zinc-blende InP in F-43m, H on P's site, neutral, H relaxed off the site, like an interstitial beside a vacancy by HSE06 -> d(H–In) for the 2 closest In neighboring H or its starting site 2.02 Å, H–In stretching force constant for the 2 nearest In atoms among the neighbors of H and of its initial site 0.7 eV/Å², H–In distance (3rd to 4th nearest In among the neighbors of H and of its initial site) 3.31 Å, H–In stretching force constant for the 3rd to 4th nearest In among the neighbors of H and of its initial site 0.1 eV/Å²
wurtzite InN in P63mc, nitrogen-site hydrogen (H_{N}), charge state +2 by r2SCAN -> H–In interatomic distance (3 closest In neighbours) 2.27 Å, H–In distance (4th nearest In atom) 2.71 Å
ZB InAs, arsenic-site hydrogen (H_{As}), +2 charge state, H relaxes to an interstitial-like position next to the vacated site by HSE06 -> d(H–In) for the 2 closest In neighboring H or its starting site 2.08 Å, H–In stretching force constant for the 2 nearest In atoms among the neighbors of H and of its initial site 0.1 eV/Å², H–In distance (3rd to 4th nearest In among the neighbors of H and of its initial site) 3.92 Å, H–In stretching force constant for the 3rd to 4th nearest In among the neighbors of H and of its initial site -0.2 eV/Å²